First-principles data

wurtzite GaN [#186], point defect Cr_Ga, charge +1, spin 1, about C3v symmetry, nucleus: Ga with 4 N at 1.94 to 1.96 Å, 6.07 Å from the atom with the most spin, mean of 6 alike; PBEsol on HSE06 geometries; ⁶⁹Ga quadrupolar coupling constant C_Q: 4.22 MHz; Voronoi spin population of the atom: 0.000 electrons